First-principles data

methylated silica glass (SiCOH) with three Si atoms for every two methyl groups (simulation cell Si$_{27}$C$_{18}$O$_{45}$H$_{54}$), reaction Si-O + H2S → Si-SH + H-O of one molecule with one Si-O bond, at one 1.62 Å bond picked as typical, with the attacked Si bonded to 3 O and 1 C, and the leaving O to 2 Si at an angle of 150° to the bond by r2SCAN+rVV10 (remark: not checked against measurements; the glass is a bond-switching model) => energy of the molecule beside the bond before it reacts (relative to the free gas and the empty glass) -0.35 eV